DFT results

compound; symmetry; functional; result
ordered KGa0.5Al0.5Te2; I-42m, tetragonal; r²SCAN+rVV10; volume 35.5 Å³ per atom
RbLaPdO3 (rubidium lanthanum palladium oxide); C2/m, monoclinic; HSE; theoretical least direct gap 2.55 eV
ScSCl; Pmmn, orthorhombic; HSE; theoretical least direct gap 3.12 eV
LiAlF4 (lithium tetrafluoroaluminate); P4/mmm, tetragonal; r²SCAN; volume 15.2 Å³ per atom
CsTlCl4 (cesium thallium chloride); I41/a, tetragonal; r²SCAN+rVV10; formation energy -1.44 eV per atom
YOBr (yttrium oxybromide); P4/nmm, tetragonal; r²SCAN+rVV10; static dielectric constant 12.2
BaAgGe (barium silver germanide); P63/mmc, hexagonal; r²SCAN; net magnetic moment 0.00 μB per atom
CsNiTlAs2; Cmcm; r²SCAN+rVV10; formation energy -0.35 eV per atom